DFT results

## tetragonal BeZnSe₂ (beryllium zinc selenide) [I4̄2d]
r²SCAN results
energy relative to the Pmn21 phase: -10.11 meV/atom

## tetragonal BeCdO₂ (beryllium cadmium oxide) [P4̄m2]
N12 results
energy relative to the Pmn21 phase: 84.41 meV/atom